1. HCOOH adsorbed on a (111) iridium surface already carrying 1.9 ethylcyclopentadienyl ligands per square nanometer, surface cell area 1.61 nm²: rev-vdW-DF2 length of the longest O-C bond within the adsorbed species 1.33 Å, d_C–H of the adsorbed species 1.11 Å, d_O–H of the adsorbed species 1.01 Å